Calculated properties

r²SCAN shifted to the HSE06 gap predicts that RuGa<sub>2</sub> (#70) has a calculated energy difference ΔE (absorption onset minus band gap) of 0.94 eV, a direct optical absorption onset E<sub>onset</sub> at 10 μm⁻¹ of 1.65 eV, an absorption coefficient at 589 nm from direct transitions of 70 per μm and an ideal solar cell efficiency η (thickness L = 0.5 μm, direct absorption) of 7.7 %.

r2SCAN gives Y<sub>3</sub>Pt<sub>2</sub>Si<sub>2</sub> (#63) a maximum ρλ over the transport axes of 57.4 ×10⁻¹⁶ Ω m².